{"formula": "gas-phase reaction C6H5NH2 + Si(OH)3(Si(OH)3) → SiH(OH)3 + Si(OH)3(NHC6H5)", "case": "second reactant: a molecular model of an oxygen vacancy, which is an Si-Si bond; surface modeled: silica", "xc": "ωB97X-D3(BJ)", "length of the newly formed H–Si bond in the first product [Å]": 1.48, "BO_Mayer(H–Si) of the new bond in product 1": 0.96, "Si-N bond length in the second product (bond formed by the reaction) [Å]": 1.71, "Mayer bond order between the newly bonded Si and N atoms in the second product": 1.13, "Hirshfeld (stockholder) charge on the second product's Si atom [e]": 0.55}
{"formula": "transition structure for MoO(SiH3)(OH)F2 formation by gas-phase addition of SiH4 to MoO2F2", "case": "singlet path", "xc": "ωB97X-D3(BJ)", "breaking hydrogen–silicon bond distance [Å]": 1.91, "order of the breaking hydrogen-silicon bond from Mayer analysis": 0.26, "incipient Mo–Si bond distance [Å]": 2.72, "Mayer's bond order for the nascent molybdenum-silicon bond": 0.71, "incipient H–O bond distance [Å]": 1.25, "Mayer's bond order for the nascent hydrogen-oxygen bond": 0.42}
{"formula": "gas-phase silylation Ni(acac)2 + SiH4 → Ni(SiH3)(acac) + Hacac", "case": "Hacac: acetylacetone (enol), acac: acetylacetonate", "xc": "ωB97X-D3(BJ)", "d(H–Si) of the reacting bond in the second reactant [Å]": 1.48, "Mayer bond order of the second reactant's reacting hydrogen–silicon bond": 0.96}
{"formula": "the gas-phase reaction Mo(cyclo[CH2CHCHCHCHCHCH])(CO)2 + SiH(OSiH3)3 → MoH(cyclo[CH2CHCHCHCHCHCH])(Si(OSiH3)3)(CO)2", "case": "second reactant: a molecular model of a hydride; surface modeled: silica", "xc": "ωB97X-D3(BJ)", "remark": "the bond is only partly broken in the product", "H···Si distance for the cleaved bond in the product [Å]": 1.77, "Mayer bond order of the broken H-Si bond in the product": 0.39, "length of the newly formed Mo–H bond in the product [Å]": 1.73, "MBO of the newly formed Mo–H bond in the product": 0.53, "length of the newly formed Mo–Si bond in the product [Å]": 2.46, "MBO of the newly formed Mo–Si bond in the product": 0.69}
{"formula": "formation of MoO(SiH3)(OH)Cl2 from MoO2Cl2 and SiH4 via gas-phase addition", "xc": "ωB97X-D3(BJ)", "H···Si distance for the cleaved bond in the product [Å]": 4.52, "Mayer bond order of the broken H-Si bond in the product": 0.00, "length of the newly formed Mo–Si bond in the product [Å]": 2.56, "MBO of the newly formed Mo–Si bond in the product": 0.87, "length of the newly formed H–O bond in the product [Å]": 0.97, "MBO of the newly formed H–O bond in the product": 0.94}
{"formula": "reactant complex of the gas-phase reaction CoCp(CO) + SiH(OSiH3)3 → CoH(Si(OSiH3)3)Cp(CO)", "case": "triplet; second reactant: a molecular model of a hydride; surface modeled: silica", "xc": "ωB97X-D3(BJ)", "H-Si internuclear distance for the bond broken in going from reactants to products [Å]": 1.47, "MBO(H–Si) for the bond broken during the reaction": 0.99, "Co–H separation for the bond created by the reaction [Å]": 3.80, "bond order (Mayer) of the Co–H bond formed on going from reactants to products": 0.00, "Co–Si separation for the bond created by the reaction [Å]": 3.33, "bond order (Mayer) of the Co–Si bond formed on going from reactants to products": 0.02}